Computed values

tetragonal Mn4Ce4Si3Ge (I4mm, No. 107); r2SCAN; bulk modulus 86 GPa
tetragonal Al3NiCo2 (P4/mmm, No. 123); BEEF-vdW; average DOS within approximately ±0.4 eV of the Fermi level 0.557 states/eV per atom
Ca2PdZn2 (Immm); HSE06; atomic volume 22.7 Å³/atom
Y2TeSeF2 (C2/m); PBEsol (remark: doubtful); conduction-band effective mass 0.45 m0